Computed values

r2SCAN gives K on B's site in Al7BN8 (space group Cm) (an ordered alloy) (remark: this charge state isn't settled) a Bader charge on K for defect charge state q = +4 of 0.77 e and a Bader charge on K for defect charge state q = -2 of 0.70 e.